GGA-PBEsol predicts that a (0001)-oriented film of Pt2Au (t_film ≈ 14 Å, surface ∥ parent {111}_cubic, outermost Pt → Ni) has a theoretical band gap of 0.00 eV.
AM05 gives the neutral Ca_i defect in Ca6ZrSe8 in Fm-3m (30-atom supercell) (remark: doubtful: the moment doesn't fit the electron count, so bands are partly filled on this k-mesh) a net spin moment of the cell of 0.797 μB and a largest spin moment on one atom of 0.332 μB.
GGA-PBEsol gives PdPt5CoAl2 in Fmm2 a theoretical band gap of 0.00 eV.
r2SCAN+rVV10 predicts that a LaYAl2(1 1 0) slab in P4/mmm (t_film = 15.5 Å) has a surface energy of 1.15 J/m².
HSE06+D3 gives a sheet of CdPSe2S in C2/m (1 layer) an electron affinity of 3.78 eV.
r²SCAN predicts that a Sc5C(11-20) slab in R-3m (t_film = 9.8 Å) has a mean distance to the nearest neighbour of 2.638 Å, a distance between the film's outermost nuclei of 8.182 Å and a shortest distance between two atoms of 2.143 Å.
GGA-PBEsol gives the (100) surface of MgZn2Al2 in I4/mmm (7.7 Å film) (remark: doubtful) a work function of 4.17 eV.
GGA-PBEsol gives the Sb_Ge defect (next to 2 Ge and 2 Sn) in Sn5Ge5Si2 in Pm (sublattice concentration 1/10) a density of states within about 0.4 eV of the Fermi level of 0.184 states/eV per atom.
HSE predicts that a Ti2PtSi2(1 0 0) slab in P4/mbm (t_film = 15.4 Å) (remark: doubtful: it includes the strain energy of another functional's geometry) has a surface energy of 2.18 J/m².
GFN1-xTB (tight binding) gives Ti3SeO8 in P1 a theoretical widest gap near the Fermi level of 2.151 eV and a theoretical gap between filled and empty levels of 2.151 eV.
optB88-vdW predicts that a neutral S vacancy (site 1 of 5) in a sheet of Ta2Mo3S10 (30-atom cell, from the pure elements) (remark: doubtful: it includes the strain energy of another functional's geometry) has a formation energy of 3.02 eV.
HSE predicts that Ga4AlBAs4Sb2 in Cm has a volume of 23.0 Å³ per atom.
GGA-PBEsol gives the (010) surface of YPdGa2 in Cmcm (5.0 Å film) a work function of 3.47 eV.
MACE-MPA-0+D3(BJ) (machine-learned potential) gives a neutral Sb-on-Ga antisite (site 5 of 8) in Ga8PAs4Sb3 in Cm (32-atom cell, from the pure elements) a formation energy of 1.35 eV.
optPBE-vdW predicts that the (010) surface of Sr4O3F2 in C2/m (7.2 Å film) has an electron affinity of 2.18 eV.
r²SCAN predicts that the neutral V_Ge defect in MoGeO4 in I41md (pure-element reservoirs, 24-atom supercell) has a formation energy of 2.57 eV.